First-principles data

Calculations on Mg1 Ti2 (I4/mmm) with r²SCAN yield a shear modulus of 41.4 GPa, an E-modulus of 105 GPa, a Poisson coefficient of 0.27, a crystal density of 3.53 g cm⁻³, a bulk modulus of 77.7 GPa and a universal elastic anisotropy (AU) of 5.8.
Calculations on Al1 B8 Nb2 Ta1 (P6/mmm) with r²SCAN yield a shear modulus of 170 GPa, an E-modulus of 419 GPa, a Poisson coefficient of 0.23, a crystal density of 7.33 g cm⁻³, a bulk modulus of 258 GPa and a universal elastic anisotropy (AU) of 0.67.